First-principles data

BaSiSe3 in C2/m, No. 12, (001)-oriented surface, 21.3 Å thick by DFT-HSE06 → conduction band minimum below the vacuum level 2.3 eV
BiCuBa in I4_1md, No. 109, (110)-oriented surface, 8.3 Å thick by r2SCAN+SOC → conduction band minimum below the vacuum level 3.0 eV
MgB2F8 in C2/m, No. 12, ultrathin sheet, 2 layers thick by HSE12s → conduction band minimum below the vacuum level 1.8 eV
SnPb3Se4 in P4/mmm, No. 123, (110)-oriented surface, 15.1 Å thick by HISS → conduction band minimum below the vacuum level 3.6 eV
Ni2CoNaO6 in C2/m, No. 12, (010)-oriented surface, 12.5 Å thick by DFT-r2SCAN → conduction band minimum below the vacuum level 5.2 eV
ordered WS1.5Te0.5, Se_S center (site 2 of 3) in a sheet, 16.7% Se-doped by DFT-HSE06 (remark: doubtful) → conduction band minimum below the vacuum level 4.2 eV
SrMnTeO6 in P312, (11-20) surface, 10.2 Å film by BEEF-vdW → conduction band minimum below the vacuum level 5.4 eV
Si2Se, Bi_Se center in a sheet, 1/16 substitution by r2SCAN+rVV10 (remark: doubtful) → conduction band minimum below the vacuum level 4.6 eV
gamma-H4NI, ultrathin sheet, 1-layer-thick film by r2SCAN+SOC → conduction band minimum below the vacuum level 1.9 eV
Sr3In2P4 in Pnnm, (001) surface, 6.4 Å film by DFT-r2SCAN → conduction band minimum below the vacuum level 3.7 eV
Ga4AlAs5 in Cm, (010) surface, 4.0 Å film by r2SCAN+D3(BJ) → conduction band minimum below the vacuum level 3.6 eV
ordered Cd0.8Zn0.2S0.2Se0.8 in R3m, No. 160, (11-20)-oriented surface, 4.2 Å thick by DFT-HSE06 → conduction band minimum below the vacuum level 3.5 eV
CdIn4P4Se in R3m, (11-20) surface, 8.4 Å film by DFT-HSE06 → conduction band minimum below the vacuum level 3.8 eV
CdPb3S4 in Imm2, No. 44, (100)-oriented surface, 6.1 Å thick by DFT-r2SCAN → conduction band minimum below the vacuum level 4.3 eV
Al2GaPSb2 in Cm, No. 8, (010)-oriented surface, 10.5 Å thick by DFT-HSE06 → conduction band minimum below the vacuum level 4.1 eV
InNaFr2F6 in Fm-3m, No. 225, (110)-oriented surface, 6.4 Å thick by HISS → conduction band minimum below the vacuum level 1.8 eV
vanadium pentoxide (V2O5) in C2/m, No. 12, ultrathin sheet, 1-layer-thick film by mBEEF → conduction band minimum below the vacuum level 7.0 eV [experiment: V2O5 (Pmmn): electron affinity = 6.46 eV]
LiCrBr4 in P2/m, sheet, 1 layer by HISS → conduction band minimum below the vacuum level 4.9 eV
BiSc2SbO8 in Cmmm, No. 65, (010)-oriented surface, 10.4 Å thick by DFT-r2SCAN → conduction band minimum below the vacuum level 6.6 eV
ordered MoSe1.75S0.25 in R3m, No. 160, ultrathin sheet, 2 layers thick by DFT (LDA) (remark: doubtful) → conduction band minimum below the vacuum level 3.9 eV
ordered Ga0.25Al0.75As0.25Sb0.75 in P3m1, No. 156, (11-20)-oriented surface, 8.5 Å thick by DFT-HSE06 → conduction band minimum below the vacuum level 3.6 eV
ordered Si0.5Sn0.5 in C2, No. 5, (100)-oriented surface, d_slab = 3.8 Å, hydrogen termination by vdW-DF3-opt1 → conduction band minimum below the vacuum level 2.9 eV
ordered Cd0.6Zn0.4S0.6Te0.4 in Cm, No. 8, (010)-oriented surface, 4.2 Å thick by vdW-DF2 → conduction band minimum below the vacuum level 4.0 eV
AlIn2NAs2 in P3m1, No. 156, (11-20)-oriented surface, 5.9 Å thick by DFT-HSE06 → conduction band minimum below the vacuum level 4.3 eV